First-principles data

At the r2SCAN+rVV10 level, a surface Cu atom (bonded to 9 Cu, and to Ir of the adsorbate; 0.1 Å above the adsorbate-free surface's top heavy atom; one of 4 alike) beside intact adsorbed (1,3-cyclohexadiene)(methylcyclopentadienyl)iridium on bare Cu(111) (coverage 0.67 per nm²) (remark: partly dissociated, with a bond stretched by over 18%) shows a length of the shortest copper–copper bond of 2.51 Å, a length of the longest copper–copper bond of 2.59 Å and a Cu–Ir bond length to the adsorbate of 2.80 Å.